gas-phase ligand exchange between ReCl₅ and AlH(CH₃)₂ to form ReHCl₄ and Al(CH₃)₂Cl / CCSD(T)//ωB97X-D3(BJ) (remark: not checked against measurements; strong spin-orbit coupling is left out) / 298 K reaction enthalpy: -112.8 kJ/mol
alpha-quartz SiO₂ (P3₂21, #154), F-C pair (F_O–C_O), net spin 0 μB at charge +1 and 1 μB at charge 0 / DD-r²SCAN (remark: such values missed their lab check) / E_em^vert (e⁻ capture, initial q = +1): 6.28 eV / E_abs for electron photoemission to the conduction band from q = 0 (vertical): 8.88 eV / classical (Franck-Condon) emission energy for radiative hole capture at charge 0: 1.70 eV / vertical valence-band-to-defect transition energy, initial charge +1: 4.30 eV
a-InGaO (In:Ga = 1:5), Ga atom (bonded to 4 O; to 5 O without the defect; 3.41 Å from the defect) at interstitial H (charge +1; as a hydroxyl; nearest metals Ga at 2.4 Å, Ga at 2.6 Å, Ga at 2.9 Å, Ga at 2.9 Å and In at 3.1 Å) / DFT (r2SCAN) (remark: such values missed their lab check; a learned potential made the glass; includes a lasting rearrangement of the glass) / ⁷¹Ga quadrupole coupling constant (C_Q): -19.7 MHz / EFG tensor asymmetry: 0.22
monoclinic HfO₂(1̄11) hydroxylated to 2.3 terminal OH/nm² and 2.3 bridging OH/nm², reaction O-Mg(C5H5)* + H2O → O-Mg(OH)* + CpH (co-reactant's ligand exchange; following O-H* + MgCp2 → O-Mg(C5H5)* + CpH; the grafted Mg is bonded to two O and one OH of the surface), 1.31 nm² cell / r²SCAN+rVV10 / d(Mg–O) of the new bond in the product: 2.00 Å / d(H–O) of the new bond in the product: 0.96 Å